{"compound": "AuTa", "space_group": "P4/nmm", "system": "+2.4% [100] uniaxial strain", "method": "EAM (force field)", "remark": "without LO-TO splitting", "ω_max(Γ) [cm-1]": 138}